HfSiSe in P4/nmm, +2% biaxial strain in the (001) plane by PBEsol => lowest optical phonon frequency at Γ (imaginary shown as negative) 90.04 cm⁻¹
rhombohedral AgCuCl$_{2}$ in R3m, pressure: 6 GPa by PBEsol => lowest optical phonon frequency at Γ (imaginary shown as negative) -30.30 cm⁻¹